Computed values

With DD-RSH-CAM, we obtain for Er substituting for Ga in ordered Ga0.5Al0.5Sb (P-4m2) (an ordered alloy) a minimum Er–Sb interatomic distance in charge state 0 of 2.92 Å and a displacement of Er from the lattice site in charge state 0 of 0.06 Å.